Simulation summary

When titanium replacing one host atom in the outermost plane of the iridium (100) surface is calculated with rev-vdW-DF2 (remark: this method missed its lab check on pure metals; the real surface reconstructs, unlike this one), the ΔE_sub (Ti from Ti(s), Ir to Ir(s)) is -2.29 eV and the energy of the impurity at this site relative to the same kind of site 3.8 Å deep (negative means more stable here) is 0.11 eV.
When a surface O atom (bonded to H and 3 La; 0.2 Å below the adsorbate-free surface's top heavy atom) beside the adsorbed product of the step O-H* + MoO2Cl2 → O-MoO2Cl* + HCl on hydroxylated (0001) slab of hexagonal La2O3 (OH coverage: 10.0 nm⁻²) (coverage 0.83 per nm²) is calculated with r2SCAN ΔSCF on r2SCAN+rVV10 geometries (remark: its lab check passed, but had no case like this; one of several forms of this termination; the surface is metastable, as it has a lower form; the product may have lower forms; a little less sure, as it converged slowly), the O 1s BE (vs. E_vac of the adsorbate-free surface, one-point calibration to experiment) is 534.34 eV.
When SeO2⁺ formation from gas-phase SeO2Br (e⁻ + SeO2Br → SeO2⁺ + Br + 2e⁻) is calculated with CCSD(T)//ωB97X-D3(BJ) (remark: not checked against measurements), the thermochemical onset at 0 K is 11.75 eV.
We ran ωB97X-D3(BJ) on gaseous GeHMe3 (name: trimethylgermane) and found that its germanium–hydrogen distance (centre to ligand) is 1.547 Å, its germanium–carbon distance (centre to ligand) is 1.953 Å, its C–Ge–C valence angle is 110 degrees and its angle subtended at Ge by C and H is 109 degrees.
We ran ωB97M-V with measured sublimation enthalpies and rev-vdW-DF2's formation energy of the solid on the reaction TaI5(g) + 13/4 SiH3CH3(g) → TaSi2(s) + 5/4 SiI4(g) + 13/4 H2(g) + 13/4 CH4(g) (remark: this method missed its lab check) and found that its ΔH_rxn(298 K) is -3.10 eV.
When a Mg atom (in C5H5Mg; bonded to 5 C, and to 2 O of the surface) of the adsorbed product of the step O-H* + MgCp2 → O-Mg(C5H5)* + CpH on hydroxylated α-cristobalite SiO2(101) (single silanols, 4.9 OH/nm²) (coverage 0.61 per nm²) is calculated with r2SCAN ΔSCF on r2SCAN+rVV10 geometries (remark: not checked against measurements; the product may have lower forms), the core-level Mg 2p3/2 binding-energy shift (relative to Mg bonded to 10 C in gaseous MgCp2) is -0.18 eV, the initial-state part of the Mg 2p3/2 shift (relative to Mg bonded to 10 C in gaseous MgCp2) is 0.12 eV and the final-state (screening) part of the Mg 2p3/2 shift (relative to Mg bonded to 10 C in gaseous MgCp2) is -0.30 eV.
We ran LC-ωPBE-D3(BJ)/SMD//B3LYP-D4 on the aqueous cleavage of the Si-O bond of Si(OSiH3)2(OH)-OSiH3 (a cluster model of SiO2) by H2F3⁻ (3 further explicit waters, etchant at 1 mol/L, associative path) (remark: this method missed its lab check) and found that its activation free energy at 25 °C (largest rise from the reactants or any earlier minimum) is 55.6 kJ mol⁻¹ and its lg(k/s⁻¹) per bond from Eyring theory at 25 °C and c(etchant) = 1 mol/L is 3.1.
When the gas-phase reaction [GaH2(vinyl)]2 → 2 GaH2(vinyl) is calculated with r2SCAN-D4//PBE0-D3(BJ) (remark: not checked against measurements), the 298 K dissociation enthalpy is 100.6 kJ mol⁻¹.
We ran r2SCAN on a Zn atom (with a share of the trapped electrons; neighbours O at 1.98, 1.99 and 2.02 Å; nearest metal Ga at 2.36 Å; 4.23 Å from the defect) at an O vacancy holding one H (charge -1; as H on metal; the missing O was bonded to 2 In, 1 Ga and 1 Zn; nearest metals Ga at 1.8 Å, In at 1.9 Å, Zn at 2.6 Å, In at 3.0 Å and Ga at 3.6 Å) in amorphous In-Ga-Zn oxide (In:Ga:Zn = 1:3:2) (remark: such values missed their lab check; a learned potential made the glass; it may ionize in a larger cell; metals trap two of the electrons, and in HSE06 such forms are almost never as stable as charge +1) and found that its C_Q(⁶⁷Zn) is 11.6 MHz and its electric-field-gradient (EFG) asymmetry η is 0.37.
We ran transition-state theory on rev-vdW-DF2//r2SCAN+rVV10 (no better than guessing on published processes) on the initial uptake of pentakis(dimethylamido)tantalum after the inhibitor acetylacetone (enol) (100 Pa; a layer with a one-molecule gap in each cell wherever it stays) on clean W(110) vs. methylated amorphous SiO2 as a proxy for SiOCH, with Si-CH3 and OH densities of 2.8 and 1.4 nm⁻² (precursor at 10 Pa) (remark: this method missed its lab check on sticking probabilities; first steps on ideal surfaces, not a film's selectivity; one patch of a glass that a learned potential made; the slab may have a lower form; this approach missed its lab check on selectivity; uptake on W(110) is rough) and found that its log10 of the uptake selectivity for W(110) over SiOCH (ratio of rates) at 150 °C is -16.0 and its log10 of the uptake selectivity for W(110) over SiOCH (ratio of rates) at 250 °C is -15.0.
We ran HSE06 on Mg on Pb's site in PbZrO3 [Pbam] (on the 4g site with 4 O neighbours at a mean 2.50 Å, with the pure elements as reservoirs) (remark: not checked against measurements) and found that its formation energy (EF = Eg/2) is -2.18 eV, its stable charge state q at midgap EF is 0.00 e, its E_form at the VBM (q = +2) is -3.08 eV, its E_form at the VBM (q = 0) is -2.18 eV and its E_form at the VBM (q = -2) is 4.87 eV.
We ran harmonic transition-state theory on RPBE//rev-vdW-DF2 on the reaction Al(iPr-amd)I2* → Al(iPr-amd)I* + I* on Al-terminated θ-CuAl2(001) (iPr-amd: N,N'-diisopropylacetamidinate) (remark: the reactant is unbound in this method, so this means little) and found that its log10 k_fwd (s⁻¹) at 200 °C is 12.0, its log10 k_fwd (s⁻¹) at 300 °C is 12.1 and its log10 k_fwd (s⁻¹) at 400 °C is 12.2.
We ran rev-vdW-DF2 on r2SCAN+rVV10 geometries on one Zr atom on free-standing nanoporous graphene with a F-terminated one-ring pore (6 C atoms removed, 6 rim atoms each bonded to one F) (remark: not checked against measurements; a trap on the path costs more to leave) and found that its through-sheet diffusion barrier from where the atom lands is 0.29 eV.
We ran r2SCAN on an O vacancy in amorphous In-Ga-Zn oxide (In:Ga:Zn = 5:1:3) (168-atom sample no. 2) (remark: a learned potential made the glass; not checked against measurements; the RPA puts such levels lower in energy) and found that its EC − ε(+2/0) with each charge state at its lowest-energy site is -0.59 eV.
We ran LC-ωPBE-D3(BJ)/SMD//B3LYP-D4 on the aqueous reaction H2O + In(OH)2(PH2)(H2O) → PH3 + In(OH)3(H2O) (undissociated molecules at 1 mol/L in pure water, no explicit solvent) (remark: checked against only a few measurements) and found that its Gibbs free energy change for the reaction at 25 °C is 20.2 kJ mol⁻¹.
When an O atom (bonded to 3 Ga at 1.84 to 1.90 Å) in a-Ga-Zn-O (cation ratio Ga:Zn = 1:2) (defect-free, quenched sample 2) is calculated with r2SCAN with semicore states (remark: such values missed their lab check; a learned potential made the glass), the ¹⁷O quadrupole coupling constant (C_Q) is 4.74 MHz.
When one impact of a neutral 25 eV F atom on bare Cu(111) slab (incident along the normal, aimed at a point 0.1 Å from the highest Cu atom, on a line that passes 0.10 Å from Cu at the top and 1.36 Å from Cu 2.1 Å below the top, slab at 0 K, at the moment of the greatest force on the projectile) is calculated with r2SCAN+rVV10 on r2SCAN geometries (remark: not checked against measurements; the pseudopotentials make the closest collision's repulsion too low; one trajectory, not a mean), the potential energy referenced to the undisturbed surface and a distant projectile is 18.60 eV.
When O at the Σ13 (510)[001] STGB in bcc Mo (substituting for Mo 0.8 Å from the boundary plane, one solute atom per 0.76 nm²) is calculated with r2SCAN (remark: this method missed its lab check; the solute relaxes over 1 Å off that site), the E_seg relative to an interstitial site in bulk Mo (negative if bound) is -2.42 eV.
We ran harmonic transition-state theory on rev-vdW-DF2 on the reaction CH2CCH* → CHCCH* + H* on Si-terminated PtSi(011) (axes b < a < c) (remark: this method missed its lab check on barriers) and found that its log10 k_fwd (s⁻¹) at 200 °C is 3.6, its log10 k_fwd (s⁻¹) at 300 °C is 5.3, its log10 k_fwd (s⁻¹) at 400 °C is 6.5 and its log10 of the reverse rate coefficient in s⁻¹ per surface site at 300 °C, for unit coverages of the reacting species is 0.8.
When wurtzite GaN with B on 2.08% of the cation sites (stress-free, one quasi-random Ga47BN48 cell, single domain) is calculated with HSE06 (remark: not checked against measurements), the elastic stiffness C11 is 372 GPa, the elastic stiffness C12 is 135 GPa, the elastic stiffness C13 is 98 GPa, the elastic stiffness C33 is 406 GPa and the elastic stiffness C44 is 102 GPa.
We ran optB88-vdW//rev-vdW-DF2 on an adlayer of CH3O on Si-terminated C54-TiSi2(111) (1.36 nm² cell) (remark: not checked against measurements; the surface itself rearranges; at best metastable in rev-vdW-DF2; may be far too high, as forms that rebuild the surface were set aside) and found that its adlayer energy of formation normalized per adsorbate, 12.5 adsorbates per nm², reference gases CH4, H2O and H2 is 0.43 eV and its adlayer energy of formation normalized per adsorbate, 13.2 adsorbates per nm², reference gases CH4, H2O and H2 is 0.63 eV.
When HBr-adsorbed bixbyite In2O3(111) (0.6 HBr/nm², initially bare) (1.78 nm² cell) is calculated with r2SCAN+rVV10, the Q_Bader (mean, before modification) of surface O that ends up bonded to 1 added H is -1.24 e, the mean Bader charge of surface O bonded to 1 added H, after modification is -1.26 e, the dbb(O–In), mean over intact back bonds, before modification, surface O bonded to 1 added H is 2.138 Å and the mean d(O–In) of intact back bonds, post-modification, surface O with 1 added H is 2.299 Å.
When pyridine adsorbed on Co native oxide surface model: wurtzite CoO(0001), 5.7 OH/nm², all bridging (1.40 nm² cell, gas at 10 Pa) is calculated with transition-state theory on optB88-vdW//r2SCAN+rVV10 (remark: not checked against measurements; includes a rearrangement of the surface; this method nearly closes the oxide's gap), the log10(equilibrium coverage) of the molecularly adsorbed species at 250 °C, as a fraction of sites and with reactions neglected is -1.9.
When gadolinium–titanium co-doped tetragonal Hf0.5Zr0.5O2 (P42/nmc), on 12.5% and 6.25% of cation sites respectively, with 3.12% of O sites vacant as compensation (stress-free, one quasi-random Hf13Zr13Gd4Ti2O62 cell) is calculated with LDA (remark: the same calculation in r2SCAN+rVV10 missed its lab check; the tetragonal cell is distorted, and is tetragonal only on average), the mean static k value at fixed strain is 42.2, the smallest principal static relative permittivity, strain-clamped is 23.2, the median principal value of the static relative permittivity tensor, constant strain is 36.0 and the largest principal low-frequency dielectric constant, clamped (fixed strain) is 67.2.